Ge4SSe2Te, sheet / DFT (PBE) / valence band maximum below the vacuum level: 4.5 eV